Simulation summary

According to r2SCAN, N-site P in NTi3Zn3 [#227] (substituted fraction x = 1/4) has a lattice parameter a of 11.57 Å, an average bond length at the dopant site (6 nearest neighbors) of 2.345 Å and a relative change in volume per atom of 4.456 %.